[r2SCAN+rVV10] Ag2CdSiO4 (I-4): density = 6.67 g/cm³, energy above competing phases = 71 meV/atom, cohesive energy = 4.48 eV/atom